Computed values

According to r²SCAN, K2NiF4-type Rb₂MgF₄ (I4/mmm, #139) (remark: without LO-TO splitting) has a top optical phonon of 432 cm-1.
According to r²SCAN, KAu₂PSe₄ (I222, #23) (at 4.5 gigapascals) (remark: without LO-TO splitting) has a top optical phonon of 431 cm-1.
At the r²SCAN level, Cs2Mg2PSb (P4mm) (remark: without LO-TO splitting) shows a top optical phonon of 294 cm-1.
At the HSE level, B19 MoIr (Pmma, #51) (remark: without LO-TO splitting) shows a top optical phonon of 226 cm-1.
According to MACE-MPA-0 (machine-learned potential), BaAs2Bi (C2/m) (remark: without LO-TO splitting) has a top optical phonon of 191 cm-1.
According to r²SCAN, Pt₆SnPb₅ (R32, #155) (remark: without LO-TO splitting) has a top optical phonon of 167 cm-1.
According to GGA-PBEsol, TiTaNb₂Mo₄ (R3̄m, #166) (remark: without LO-TO splitting) has a top optical phonon of 267 cm-1.
At the Stillinger-Weber (force field) level, HgZnCdSe₃ (Cc, #9) (ε = +2% along [010], all other strain components zero) (remark: without LO-TO splitting) shows a top optical phonon of 305 cm-1.